Q: What does r2SCAN give for Sn on Al's site in TiAl3 (I4/mmm) (the lowest of the inequivalent sites, rich limits set by the pure elements or spontaneous vacancies, ignoring other compounds) (remark: not checked against measurements)?
A: The solution energy of Sn under Ti-rich conditions, relative to bulk Sn is -0.21 eV and the solution energy of Sn under Al-rich conditions, relative to bulk Sn is 0.37 eV.

Task: estimate the LAK on r2SCAN geometries result for diamond (Fd-3m) with 0.781% of the C atoms replaced by N (1.4×10²¹ cm⁻³) (periodically repeated neutral impurity with 3m point symmetry, at the pure host's r2SCAN lattice constants, SOC not included) (remark: not checked against measurements).
Answer: calculated centre of gravity of the minority-spin impurity band in the band gap above the top of the valence band 4.44 eV, calculated E_min − E_V for the minority-spin impurity band in the band gap 4.12 eV, calculated in-gap IB maximum, E_max − E_v (minority spin) 4.66 eV, degree of filling of the minority-spin dopant band in the forbidden gap 0.0 %, N contribution to the minority-spin impurity band in the band gap 17 % and in-gap IB weight on the NN atoms of N (minority spin, ↓) 40 %

Task: estimate the PBE0-D3(BJ)//ωB97X-D3(BJ) result for the gas-phase dissociative electron attachment e⁻ + NHEt → C2H5 + NH⁻ (parent molecule: ethylaminyl radical) (remark: not checked against measurements).
Answer: thermochemical threshold E_th(0 K) 3.11 eV

Q: What does optB88-vdW//rev-vdW-DF2 give for the surface reaction IrO(chd)(ads) → IrO(ads) + chd(ads) on Ir(211) (chd: 1,3-cyclohexadiene) (remark: the same calculation in rev-vdW-DF2 missed its lab check; DFT didn't follow the whole path)?
A: The transition-state energy relative to the adsorbed reactant is 0.10 eV.

Q: What does HSE06 on r2SCAN+rVV10 geometries give for wurtzite-type Al0.67Sc0.33N with boron substituted on 2.08% of the cation sites (zero stress, one Al31Sc16BN48 SQS supercell, best unconstrained minimum-energy path found for switching 48 f.u.)?
A: The calculated E_gap (at the transition state) is 4.0 eV.

Q: What does rev-vdW-DF2 give for an ordered monolayer of the thiol C11H24OS (R-SH → RS* + ½ H2, R = 11-hydroxyundecyl) on clean molybdenum (110) surface (coverage 4.09 molecules nm⁻², 2 per surface cell) (remark: this kind of calculation missed its lab check)?
A: The coating thickness t (highest atom of the surface before coating to highest atom of the monolayer, H ignored) is 12.9 Å.

Q: What does r2SCAN give for a Zn atom (neighbours O at 1.89, 1.95, 1.97 and 2.01 Å; nearest metal Zn at 3.01 Å; 4.72 Å from the defect) at an O vacancy holding one H (charge 0; as H on metal; the missing O was bonded to 3 Ga; nearest metals Ga at 1.7 Å, Ga at 1.9 Å, Ga at 2.2 Å, Zn at 3.1 Å and Ga at 3.1 Å) in amorphous Ga-Zn-O with Ga:Zn = 2:1 (remark: not checked against measurements; a learned potential made the glass; the isotropic part lacks core polarization; this form is never the stable one in HSE06)?
A: The isotropic ⁶⁷Zn hyperfine coupling constant is 12.6 MHz, the smallest-magnitude principal value of the ⁶⁷Zn hyperfine tensor is 11.6 MHz, the principal ⁶⁷Zn hyperfine coupling constant of intermediate magnitude is 11.7 MHz and the ⁶⁷Zn hyperfine tensor eigenvalue of greatest magnitude is 14.7 MHz.

Task: estimate the r2SCAN result for the recoil ejection of F from the surface of (2×1)-reconstructed Si0.5Ge0.5(100) surface with one H bonded to each dimer atom and 4.9 HF per nm² added afterward (PKA: outermost F with 1 F–Si bond to the surface, direction: outward normal, cell: 1.22 nm², temperature: 0 K).
Answer: pre-kick F-Si surface-attachment bond length 1.58 Å and q(F) of the kicked atom (Bader partitioning, before recoil) -0.84 e

Task: estimate the rev-vdW-DF2//r2SCAN+rVV10 result for the reaction C2H5O* → C2H4O + H* at a full inhibitor layer of ethanol (bound by EtOH → C2H5O* + ½ H2; 4.2 per nm²) on pristine Pt(111) (in-plane cell area 1.67 nm²) (remark: r2SCAN+rVV10 missed its lab check on layers' densities and losses; other bonds change too).
Answer: kinetic barrier 0.89 eV, ΔE_r (products adsorbed on the surface) 0.78 eV, reaction energy to the separated products 1.46 eV and product desorption energy 0.68 eV

Task: estimate the B3LYP-D4/C-PCM result for the aqueous cleavage of the Si-H bond of SiH(SiH3)2-H (a cluster model of silicon) by water (helped by ethylenediamine) (3 further explicit waters, etchant at 1 mol/L, associative path) (remark: this method missed its lab check).
Answer: Gibbs energy change at 25 °C on going from the structure at the foot of the ωB97M-V barrier to the one at its top 87.8 kJ mol⁻¹

Q: What does HSE06 on r2SCAN geometries give for a Ga atom (bonded to 4 O; 3.84 Å from the defect) at an O vacancy (charge +2; the missing O was bonded to 3 Ga; nearest metals Ga at 2.1 Å, Ga at 2.4 Å, Ga at 3.0 Å, Ga at 3.2 Å and Ga at 3.5 Å) in amorphous Ga2O3 (a-Ga2O3) (remark: such values missed their lab check; a learned potential made the glass; the structure isn't a minimum in HSE06; includes a lasting rearrangement of the glass)?
A: The C_Q(⁷¹Ga) is 33.9 MHz.

Q: What does r2SCAN+rVV10//rev-vdW-DF2 give for solid Au(CNtBu)(CF3) (CF3 has SMILES F[C-](F)F) (ordered model of a disordered molecular solid, P21/c symmetry, primitive-cell Z = 8) (remark: the same calculation in rev-vdW-DF2 missed its lab check on differences between like compounds; the crystal's structure is less sure, from a coarse mesh)?
A: The static sublimation energy without vibrational contributions is 122.3 kJ mol⁻¹ and the subl. enthalpy (298 K, ΔE_static − 2RT approximation) is 117.4 kJ mol⁻¹.

Q: What does LAK on r2SCAN geometries give for an O atom (bonded to 1 In and 3 Zn; 3.73 Å from the defect) at an O vacancy (charge 0; the missing O was bonded to 1 In, 1 Ga and 2 Zn; nearest metals Ga at 1.7 Å, Zn at 1.7 Å, In at 1.8 Å, Zn at 2.3 Å and In at 3.4 Å) in amorphous In-Ga-Zn oxide (In:Ga:Zn = 1:1:2) (remark: such values missed their lab check; a learned potential made the glass)?
A: The ¹⁷O C_Q is -2.60 MHz.

Q: What does transition-state theory on rev-vdW-DF2//r2SCAN+rVV10 give for the reaction RuO4 → RuO4* (in which the surface's Si-N bond parts) at a full inhibitor layer of methanesulfonic acid (bound by MeSO3H + NH2* → CH3SO3* + NH3; 3.4 per nm²) on amorphous Si3N4 with 4.3 NH2 and 4.3 NH per 100 Å² of surface (1.16 nm² supercell, gas pressure 10 Pa) (remark: not checked against measurements; a structure isn't fully relaxed; from a constrained structure, not a true saddle; its edge-sharing tetrahedra may be unusually reactive; its electronic state is in doubt; one patch of a glass that a learned potential made; other bonds change too; the slab has a lower form; with estimated vibrations)?
A: The common logarithm of the forward reaction rate coefficient (per second, from the adsorbed state) at 250 °C is -42.4.

Q: What does HISS give for an O vacancy with 2 N in place of 2 O beside it near the interface of amorphous Al2O3 on amorphous InGaZnO4 (1.5 Å into the amorphous InGaZnO4 from interface 1) (remark: one site in one model; a metastable level in HSE06; the same calculation in HSE06 missed its lab check)?
A: The (+1/0) charge transition level above the VBM of amorphous InGaZnO4 is 2.06 eV.

Task: estimate the ωB97M-V/SMD//B3LYP-D4 result for the aqueous cleavage of the In-O bond of In(OH)2(H2O)-OIn(OH)2(H2O) (a cluster model of In2O3) by F⁻ (3 further explicit waters, etchant at 1 mol/L, a path on which the metal first binds the new group) (remark: this method missed its lab check; the metal has fewer neighbors than in many solids, so may react far more easily than its film; the metal may hold too few waters; ωB97M-V's barriers on metals are below measured ones; forms with a further bridge, which can be much lower, were left out).
Answer: ΔG‡ component at 25 °C from the electronic energy in vacuum 57.3 kJ mol⁻¹, implicit solvation contribution to the free energy barrier at 25 °C -17.1 kJ mol⁻¹, zero-point correction to the Gibbs free energy barrier at 25 °C -8.0 kJ mol⁻¹, thermal enthalpy contribution to ΔG‡ at 25 °C 0.0 kJ mol⁻¹ and ΔG‡ − ΔH‡ at 25 °C (entropic term, −TΔS‡) -1.2 kJ mol⁻¹

Task: estimate the r2SCAN + a Boltzmann size-effect model result for L21 ScNi2Ga ((001)-oriented single crystal, current direction [110], completely diffuse boundary scattering at the surfaces) (remark: not checked against measurements; its bulk resistivity comes from a calculation that missed its lab check).
Answer: electrical resistivity at T = 295 K for a square cross-section interconnect line with 5 nm width 41.8 μΩ·cm, electrical resistivity at T = 295 K for a square cross-section interconnect line with 10 nm width 31.2 μΩ·cm and electrical resistivity at T = 295 K for a square cross-section interconnect line with 20 nm width 26.1 μΩ·cm

Task: estimate the scalar-relativistic PBE0 result for an isolated system of one neutral potassium atom and one neutral technetium atom (collision: head-on, energy: CM frame, electronic state: lowest found) (remark: not checked against measurements).
Answer: distance of closest approach at 1000 eV 0.567 Å and distance of closest approach at 3000 eV 0.3882 Å

Q: What does r2SCAN give for an O atom (bonded to 1 In, 1 Ga and 1 Zn; 3.51 Å from the defect) at an O vacancy (charge 0; the missing O was bonded to 1 In and 2 Ga; nearest metals Ga at 1.5 Å, In at 1.9 Å, Ga at 2.7 Å, Zn at 3.2 Å and Zn at 3.3 Å) in InGaZnO4 in a low-density amorphous state at 4.75 g/cm³ (remark: such values missed their lab check; a learned potential made the glass)?
A: The ¹⁷O C_Q is 5.26 MHz and the η_Q is 0.12.

Task: estimate the r2SCAN+rVV10 result for the reaction [C4H9O3P]H* + RuCp2 → [C4H9O3P]Ru(C5H5)* + CpH (RuCp2 = bis(cyclopentadienyl)ruthenium) at a full inhibitor layer of butylphosphonic acid (bound by BuPO3H2 → PC4H10O3* + ½ H2; 5.4 per nm²), less one molecule per cell, on bare Cu(111) (1.48 nm² cell) (remark: not checked against measurements; a higher saddle may lie on the way; from a constrained structure, not a true saddle; the reference layer relaxed to a lower form).
Answer: ΔE‡ relative to the separated reactants 2.76 eV and transition-state energy relative to the adsorbed state 3.27 eV

Q: What does r2SCAN+rVV10 give for the etch step (*O)3SiF + ClF3(g) → (*O)2SiF2 + *OClF2 (ClF3 breaking the Si-O back bond) on SiO2(101) (α-cristobalite, 4.9 F/nm²) (A_cell = 1.63 nm²) (remark: this method missed its lab check on barriers; a lower path may exist)?
A: The ΔE‡ relative to the adsorbed reactants is 0.78 eV, the saddle-point energy relative to the separated-reactant asymptote is 0.41 eV and the overall forward barrier (maximum energy rise between any two states in reaction order) is 0.78 eV.

Q: What does HSE06 on r2SCAN+rVV10 geometries give for a free-standing (010) film of 5 cation layers cut from non-polar orthorhombic (Pbcn) HfO2 (indexed on a 4.9 × 5.7 × 5.2 Å cell, bare) (remark: not checked against measurements; the k-mesh can miss a band edge)?
A: The two-surface average ionization energy (IE) is 8.02 eV, the E_vac − E_CBM averaged over both faces is 2.24 eV and the calculated E_gap (counting any surface states) is 5.8 eV.

Q: What does scalar-relativistic r2SCAN give for an isolated system of one neutral vanadium atom and one neutral arsenic atom (lowest state found, E(AB) − E(A) − E(B)) (remark: not checked against measurements)?
A: The interaction potential at an internuclear distance of 0.25 Å is 8146.1 eV, the interaction potential at an internuclear distance of 0.3 Å is 5297.3 eV, the interaction potential at an internuclear distance of 0.35 Å is 3649.6 eV, the interaction potential at an internuclear distance of 0.4 Å is 2561.1 eV, the interaction potential at an internuclear distance of 0.45 Å is 1777.1 eV and the interaction potential at an internuclear distance of 0.5 Å is 1265.3 eV.

Q: What does rev-vdW-DF2 give for SiCl2SiCl3 adsorbed on the (110) facet of tetragonal-phase MoSi2 terminated by molybdenum and silicon (remark: this method missed its lab check)?
A: The reaction energy to form it from the gases HCl, SiH4 and H2 is -6.29 eV.